Calculated properties

compound; symmetry; case; theory; remark; volume [Å³/atom]
tetragonal YMn2Co2 intermetallic; #139; +1% (110) biaxial strain; PBEsol; doubtful; 14.7